Calculated properties

1. aminated monoclinic HfO2(001), with 3.8 bridging NH2 and 3.8 bridging OH per nm², surface O atom (bonded to N and 2 Hf; 0.2 Å below the adsorbate-free surface's top heavy atom) beside reacted XeF2 (split into Xe (with no bond to the surface) and 2 × F (on Hf)), coverage 0.95 per nm²: r2SCAN+rVV10 (remark: the surface is metastable, as it has a lower form; other products may be lower) bonded O–N distance 1.44 angstrom, smallest bonded O–Hf distance 2.18 angstrom, longest O–Hf bond 2.21 angstrom
2. TiO$_2$(101) (anatase, clean surface), surface O atom (bonded to N of the adsorbate; 2.0 Å above the adsorbate-free surface's top heavy atom) beside reacted NF3 (split into NO (with O from the slab, with no bond to the surface) and 3 × F (on Ti)), surface concentration Γ = 0.86 nm⁻²: r2SCAN+rVV10 (remark: other products may be lower) bond length between surface O and adsorbate N 1.08 angstrom